DFT results

| crystal | symmetry | functional | remark | energy of mixing ΔE$_{mix}$ (reference states: GaAlAs$_2$ and GaAlP$_2$, both in space group P1) [meV atom⁻¹] |
|---|---|---|---|---|
| Ga3Al3As5P | Cm | DFT-r2SCAN | doubtful: it includes the strain energy of another functional's geometry | 6.411 |